Simulation summary

Compound  Method  DOS near E_F (about ±0.4 eV) [states/eV per atom]
ζ-Fe2N-type CV2  DFT (PBE)  0.629